Computed values

Hf2ZrSiO8 (space group Amm2), on the lattice of Hf2ZrTiO8 | DFT (PBEsol) | computed E_g^dir: 3.387 eV